Calculated properties

Compound & Symmetry & System & Method & Remark & Result \\
\hline
CsTl$_{2}$HgCl$_{5}$ & I4/mcm, #140 & - & r2SCAN+rVV10 & - & EFG tensor eigenvalue V$_{zz}$ for Hg -8.45 ×10²¹ V/m²; EFG asymmetry parameter η at the Hg site 0.00; unsigned quadrupole coupling constant (QCC) of Hg 79.1 MHz; max. NQR freq. (Hg) 39.6 MHz \\
FePd$_{2}$Pt & P4/mmm, #123 & - & r2SCAN + spin-orbit coupling & - & orbital moment μ$_{L}$ of Fe for spins parallel to the c axis 0.064 μB; orbital moment μ$_{L}$ of Pd for spins parallel to the c axis 0.025 μB; orbital moment μ$_{L}$ of Pt for spins parallel to the c axis 0.016 μB; m$_{orb}$(Fe) for M ∥ a 0.055 μB; m$_{orb}$(Pd) for M ∥ a 0.025 μB; m$_{orb}$(Pt) for M ∥ a 0.043 μB \\
K$_{8}$Br$_{4}$Cl$_{3}$ & C2/m, #12 & - & r2SCAN+rVV10 & - & ΔH$_{f}$ -1.9 eV atom⁻¹ \\
V2IrGa & Immm & - & r2SCAN & - & EFG tensor eigenvalue V$_{zz}$ for Ir 32.1 ×10²¹ V/m²; EFG asymmetry parameter η at the Ir site 0.39 \\
MnFeCo$_{2}$ & P4/mmm, #123 & - & r2SCAN + spin-orbit coupling & - & orbital moment μ$_{L}$ of Mn for spins parallel to the c axis 0.012 μB; orbital moment μ$_{L}$ of Fe for spins parallel to the c axis 0.048 μB; m$_{orb}$(Mn) for M ∥ a 0.013 μB; m$_{orb}$(Fe) for M ∥ a 0.049 μB \\
Y2CoGe & Amm2 & - & r2SCAN & - & quadratic spin-wave dispersion coefficient 840 meV Å²; magnetic exchange stiffness (A$_{ex}$) 3.4 pJ/m \\
Fr$_{2}$BiF$_{6}$ & P$\bar{3}$m1, #164 & - & r2SCAN & - & V/N 22 Å³ per atom \\
Ba$_{4}$Mn$_{2}$S$_{4}$I$_{5}$ & C2, #5 & - & r2SCAN+rVV10 & - & formation energy relative to the convex hull 19 meV/atom; cohesive energy (E$_{coh}$) 4.20 eV atom⁻¹; volumetric mass density 4.79 g/cm3; formation energy with SOC -1.834 eV atom⁻¹ \\
RbPuAu$_{2}$Sb$_{2}$ & P$\bar{3}$m1, #164 & 197Au Mössbauer resonance & r2SCAN+rVV10 & - & Au quadrupole splitting 3.95 mm/s; EFG tensor eigenvalue V$_{zz}$ for Au 37.2 ×10²¹ V/m²; EFG asymmetry parameter η at the Au site 0.02 \\
YRh$_{2}$P & Cmcm, #63 & - & r2SCAN & - & width of the hyperbolic frequency range 0.00 eV \\
Ag$_{2}$SiTe$_{3}$ & Cc, #9 & - & r2SCAN+rVV10 & - & Ag root mean square displacement (1D RMSD) at 298 K 0.207 Å; Si root mean square displacement (1D RMSD) at 298 K 0.121 Å; Te root mean square displacement (1D RMSD) at 298 K 0.148 Å \\
4H-SiC–a-TiO$_{2}$ interface & - & - & r2SCAN with hybrid band edges & a learned potential made the glass; this method failed a lab check: barrier for electrons & conduction band offset (insulator relative to the semiconductor) -0.215 eV \\
Mn$_{3}$CoAs$_{4}$ & P2/m, #10 & - & r2SCAN + spin-orbit coupling & - & Co orbital moment for magnetization along [−0.29 0 1] 0.052 μB \\
Sr3P6O6N8 & P-3 & - & r2SCAN with HSE06 band edges & - & p-type limit of E$_{F}$ − E$_{V}$ 1.42 eV \\
LuPd(110) (Pm$\bar{3}$m) grown on SrGa$_{4}$O$_{7}$(001) (C2/c) & - & - & r2SCAN+rVV10 & this method failed a lab check: work of separation & work of interfacial separation 2.50 J/m² \\
TiMnCo2Ir2In2 & P-4m2 & - & r2SCAN & - & EFG tensor eigenvalue V$_{zz}$ for Ir -5.39 ×10²¹ V/m²; EFG asymmetry parameter η at the Ir site 0.89; unsigned quadrupole coupling constant (QCC) of Ir 106 MHz; max. NQR freq. (Ir) 59.8 MHz \\
CoIr2 & P-3m1 & - & r2SCAN & - & EFG tensor eigenvalue V$_{zz}$ for Ir 2.61 ×10²¹ V/m²; EFG asymmetry parameter η at the Ir site 0.00 \\
VPd2Pt9 & P4/mmm & - & r2SCAN & - & mean spins by Hirshfeld partitioning (V) 1.36 μB \\
Na$_{2}$Ir(OH)$_{6}$ & P$\bar{1}$, #2 & - & r2SCAN+rVV10 & - & modulus of the Ir atomic spin moment with SO coupling 0.34 μB \\
Sr$_{2}$GaSbSe$_{5}$ & Cmc2$_{1}$, #36 & - & r2SCAN+rVV10 & - & Sr root mean square displacement (1D RMSD) at 0 K 0.047 Å; Ga root mean square displacement (1D RMSD) at 0 K 0.044 Å; Sb root mean square displacement (1D RMSD) at 0 K 0.041 Å; Se root mean square displacement (1D RMSD) at 0 K 0.045 Å \\
Sr$_{2}$BiScO$_{6}$ & P2$_{1}$/c, #14 & bismuth antisite on the scandium site ($\mathrm{Bi_{Sc}}$) & r2SCAN with HSE06 band edges & further charges may be stable & transition level ε(2+/0) measured from the VBM 2.25 eV; transition level ε(2+/0) measured down from the CBM 1.46 eV \\
Bi$_{2}$GeO$_{5}$ & C2/c, #15 & holes & r2SCAN + spin-orbit coupling & The holes are so heavy that they may hop rather than move in bands, which the calculation assumes & maximum PF/τ at room temperature 12 ×10¹⁰ W/(m K² s); maximum PF/τ at 600 K 13 ×10¹⁰ W/(m K² s); maximum PF/τ at 900 K 14 ×10¹⁰ W/(m K² s) \\
alpha-SrCN2 & Pnma & at 300 K & r2SCAN & - & lattice thermal conductivity along the a axis 5.8 W/(m K); b-axis lattice thermal conductivity 10 W/(m K); lattice thermal conductivity κ$_{l}$ in the c direction 4.6 W/(m K) \\
La$_{2}$MgMnO$_{6}$ & R$\bar{3}$, #148 & 300 K & r2SCAN+U & - & intragrain lattice thermal conductivity along a for a grain size of 100 nm 2.3 W/(m K); lattice thermal conductivity along the b axis within a single 100 nm grain 2.3 W/(m K); lattice thermal conductivity along the c axis within a single 100 nm grain 2.9 W/(m K) \\
AuPO4 & I-4 & 197Au Mössbauer spectrum & r2SCAN & - & Au quadrupole splitting -0.44 mm/s; EFG tensor eigenvalue V$_{zz}$ for Au -4.13 ×10²¹ V/m²; EFG asymmetry parameter η at the Au site 0.00 \\
LaIrAs & P63/mmc & - & r2SCAN & - & unsigned quadrupole coupling constant (QCC) of Ir 571 MHz; max. NQR freq. (Ir) 286 MHz \\
tetragonal Heusler Rh$_{2}$CoSb & - & - & r2SCAN + spin-orbit coupling & - & magnetocrystalline anisotropy energy per unit volume 0.86 MJ/m³; magneto-crystalline anisotropy energy E$_{MCA}$ 0.31 meV per magnetic atom; anisotropy field 4.9 T; κ (magnetic hardness) 2.33; theoretical limit of the magnetic energy product (BH)_max 40 kJ/m³ \\
ZrS$_{2}$ monolayer/Pt(110) interface & - & - & r2SCAN+rVV10 & the sheet didn't stay whole & vacuum level with the sheet relative to that without it -0.005 eV \\
Ba$_{2}$MgPtO$_{6}$ & Fm$\bar{3}$m, #225 & - & HSE06 & - & calculated E$_{gap}$ 0.7 eV \\
Ba$_{3}$SrIr & Cc, #9 & - & r2SCAN+rVV10 & - & unsigned quadrupole coupling constant (QCC) of Ir 126 MHz; max. NQR freq. (Ir) 68.0 MHz \\
Fm-3m PbSe(100) on Ia-3 AgSbF6(100) & - & - & r2SCAN+rVV10 with HSE06 band edges & this method missed its lab check & CBO (film − the substrate) -0.05 eV \\
MnCoZn$_{4}$ & C2/m, #12 & - & r2SCAN + spin-orbit coupling & - & Mn orbital moment for magnetization along [−0.12 0.01 1] 0.005 μB; Co orbital moment for magnetization along [−0.12 0.01 1] 0.088 μB; Mn orbital moment for magnetization along [0.82 −0.78 1] 0.017 μB; Co orbital moment for magnetization along [0.82 −0.78 1] 0.082 μB \\